With optB88-vdW, we obtain for Ta<sub>Hf</sub> (next to 4 C and 2 N) in NbHf<sub>2</sub>CN<sub>2</sub> [I4mm] (1 out of 10) (remark: doubtful: it includes the strain energy of another functional's geometry) a substitutional energy of 1.00 eV.
Calculations on the (101) face of Pd<sub>4</sub>Te [P-42<sub>1</sub>c] (7.9 Å thick film) with PBEsol yield a surface energy γ of 1.21 J/m^2.
With PBEsol, we obtain for W<sub>Mo</sub> in CuMo [P4/mmm] (1 out of 16) a substitutional energy of 0.26 eV.
Calculations on the (110) face of SnFeMnTa [F-43m] (10.7 Å thick film) with r2SCAN yield a surface energy γ of 1.30 J/m^2.